Computed values

We ran r2SCAN+rVV10 on TiPO3F3 [P-1] and found that its ρ$_{calc}$ is 2.95 g/cm³, its energy above the convex hull of competing phases is 23 meV per atom and its atomization energy per atom is 5.52 eV/atom.
When CaBe$_2$N$_2$ [Pnma] is calculated with DFT-PBE, the ρ$_{calc}$ is 3.09 g/cm³, the energy above the convex hull of competing phases is 147 meV per atom and the atomization energy per atom is 4.93 eV/atom.
We ran DFT (r2SCAN) on CoCl2·2H2O [Immm] and found that its ρ$_{calc}$ is 2.66 g/cm³, its energy above the convex hull of competing phases is 34 meV per atom and its atomization energy per atom is 3.50 eV/atom. In experiments on CoCl2(H2O)2 (C2/m), the density is 2.477 g/cm³ (298 K).
We ran DFT (r2SCAN) on Ba2CaMoO6 [I4/m] and found that its ρ$_{calc}$ is 5.70 g/cm³, its energy above the convex hull of competing phases is -48 meV per atom and its atomization energy per atom is 5.83 eV/atom.
We ran r2SCAN+rVV10 on Ta$_2$CSe$_2$ [R$\bar{3}$m] and found that its ρ$_{calc}$ is 10.13 g/cm³, its energy above the convex hull of competing phases is -64 meV per atom, its atomization energy per atom is 6.87 eV/atom and its electronic density of states at the Fermi level N(E$_F$) is 0.18 per eV per atom.
When BaSnSiS$_4$ [Ama2] is calculated with DFT-PBE, the ρ$_{calc}$ is 3.54 g/cm³, the energy above the convex hull of competing phases is 10 meV per atom and the atomization energy per atom is 4.22 eV/atom.
When La$_2$MgCu$_2$ [P4/mbm] is calculated with DFT-PBE, the ρ$_{calc}$ is 5.73 g/cm³, the energy above the convex hull of competing phases is -13 meV per atom, the atomization energy per atom is 3.60 eV/atom and the electronic density of states at the Fermi level N(E$_F$) is 1.00 per eV per atom.
We ran r2SCAN+rVV10 on Na2PbCl4 [P4/mmm] and found that its ρ$_{calc}$ is 3.55 g/cm³, its energy above the convex hull of competing phases is 109 meV per atom and its atomization energy per atom is 3.26 eV/atom.
When LiCaF$_3$ [Pnma] is calculated with DFT (r2SCAN), the ρ$_{calc}$ is 3.20 g/cm³, the energy above the convex hull of competing phases is 31 meV per atom and the atomization energy per atom is 5.04 eV/atom.
When CsMgF$_3$ (cesium magnesium fluoride) [Pm$\bar{3}$m] is calculated with r2SCAN+rVV10, the ρ$_{calc}$ is 4.90 g/cm³, the energy above the convex hull of competing phases is 36 meV per atom and the atomization energy per atom is 4.57 eV/atom.
We ran r2SCAN+rVV10 on Bi$_2$MgTe$_4$ [R$\bar{3}$m] and found that its ρ$_{calc}$ is 6.94 g/cm³, its energy above the convex hull of competing phases is 9 meV per atom and its atomization energy per atom is 2.89 eV/atom.
We ran r2SCAN+U on LiFeAsO$_4$ (lithium iron arsenate) [Pc] and found that its ρ$_{calc}$ is 3.58 g/cm³.
We ran r2SCAN+rVV10 on MgPO$_3$F [R$\bar{3}$] and found that its ρ$_{calc}$ is 2.88 g/cm³, its energy above the convex hull of competing phases is 91 meV per atom and its atomization energy per atom is 5.32 eV/atom.
We ran r2SCAN+rVV10 on NiPtS$_2$ [Pmmm] and found that its ρ$_{calc}$ is 7.80 g/cm³ and its atomization energy per atom is 4.77 eV/atom.
When Ni$_2$Si (dinickel silicide) [P$\bar{6}$2m] is calculated with DFT (r2SCAN), the ρ$_{calc}$ is 7.51 g/cm³, the energy above the convex hull of competing phases is -43 meV per atom, the atomization energy per atom is 5.18 eV/atom and the electronic density of states at the Fermi level N(E$_F$) is 0.30 per eV per atom. As measured, Ni2Si (Pnma) has a density of 7.405 g/cm³ (X-ray).
We ran r2SCAN+U on Li$_3$NiO$_4$ [P4$_1$2$_1$2] and found that its ρ$_{calc}$ is 3.71 g/cm³ and its energy above the convex hull of competing phases is 121 meV per atom.
We ran DFT (r2SCAN) on EuSO4 [I41/amd] and found that its ρ$_{calc}$ is 4.92 g/cm³, its energy above the convex hull of competing phases is 34 meV per atom and its atomization energy per atom is 5.07 eV/atom. When EuSO4 (BaSO4 type, Pnma) is measured, the density is 5.38 g/cm³ (X-ray diffraction).
When Ra$_2$SrCl$_6$ [Immm] is calculated with r2SCAN+rVV10, the ρ$_{calc}$ is 4.27 g/cm³ and the atomization energy per atom is 4.39 eV/atom.
When SrMg$_2$N$_2$ [P$\bar{3}$m1] is calculated with r2SCAN+rVV10, the ρ$_{calc}$ is 3.83 g/cm³, the energy above the convex hull of competing phases is -42 meV per atom and the atomization energy per atom is 3.96 eV/atom.
When FeBrF$_2$ [Immm] is calculated with r2SCAN+U, the ρ$_{calc}$ is 3.80 g/cm³ and the energy above the convex hull of competing phases is 57 meV per atom.
We ran DFT-PBE on GdCu [Pm$\bar{3}$m] and found that its ρ$_{calc}$ is 8.46 g/cm³, its energy above the convex hull of competing phases is 15 meV per atom, its atomization energy per atom is 3.83 eV/atom and its electronic density of states at the Fermi level N(E$_F$) is 0.62 per eV per atom.
When Tl$_4$BaSnTe$_4$ [P2/m] is calculated with r2SCAN+rVV10, the ρ$_{calc}$ is 7.37 g/cm³, the energy above the convex hull of competing phases is 35 meV per atom and the atomization energy per atom is 3.17 eV/atom.
When Zn$_4$MnTe$_5$ [I$\bar{4}$] is calculated with r2SCAN+rVV10, the ρ$_{calc}$ is 5.52 g/cm³, the energy above the convex hull of competing phases is 10 meV per atom and the atomization energy per atom is 2.80 eV/atom.
When MoGeSi [P4/mmm] (nonmagnetic calculation) is calculated with DFT (r2SCAN), the ρ$_{calc}$ is 7.67 g/cm³, the atomization energy per atom is 5.00 eV/atom and the electronic density of states at the Fermi level N(E$_F$) is 0.074 per eV per atom.